crystal & space group & method & result \\
\hline
ScHfAs & P4/nmm & r²SCAN & electronic density of states near the Fermi level (within about 0.2 eV) 0.744 states/eV per atom; arithmetic mean of the Voigt and Reuss shear moduli 57.40 GPa; E$_{VRH}$ 146.5 GPa; elastic tensor component C$_{11}$ 151.1 GPa; elastic tensor component C$_{12}$ 91.28 GPa; elastic tensor component C$_{13}$ 71.06 GPa \\
Sr2LiCuP2 & Pmm2 & GGA-PBEsol & ΔE$_f$ -0.87 eV per atom \\
Ti$_2$MoPt & No. 123 & GGA-PBEsol & K$_0$ 202 GPa \\
Co$_2$Au$_5$Si & No. 55 & PET-OMat-S (machine-learned potential) & lowest q = 0 optical phonon frequency ν$_{opt}$ (minus sign if imaginary) 18.87 cm-1 \\